First-principles data

[HSE06] monoclinic Hg₃W₂O₉ in No. 11: energy of formation = -1.33 eV/atom
[band alignment in G0W0 (on r²SCAN's bands)] (11-20)-oriented rhombohedral ZnInAsSe surface in No. 160: ionisation energy by G0W0 at the most stable face = 5.82 eV, electron affinity by G0W0 = 4.66 eV
[r²SCAN+rVV10] (0001)-oriented hexagonal SrGa₂O₄ surface in No. 182 (remark: from the mean of two faces 0.3 eV apart; a learned potential puts a cut that couldn't be used 0.24 J/m² lower; the crystal distorts in a learned potential): semilocal electron affinity = 3.17 eV, semilocal ionisation energy = 6.37 eV
[r2SCAN] orthorhombic Fe₃GaSi₂ in No. 19: density = 6.99 g/cm³, energy above competing phases = 69 meV/atom, cohesive energy = 4.52 eV/atom, states at Fermi level = 0.47 per eV per atom
[r2SCAN] orthorhombic NdRh₂As in No. 63 (remark: 4f moments left out): net moment = 0.00 μB/atom
[r2SCAN] (31-1)-oriented monoclinic ordered Ba₀.₈₇₅Ca₀.₁₂₅O₂ surface in No. 8: surface energy = 0.63 J/m2
[r2SCAN] orthorhombic ZrOsAl in No. 38: energy of formation = -0.57 eV/atom
[r2SCAN] tetragonal LiMgNbO₄ in No. 95: electron self-trapping energy = 0.76 eV, depth of the self-trapped electron's level = 1.93 eV, self-trapping energy of an electron on a metal or metalloid = 0.76 eV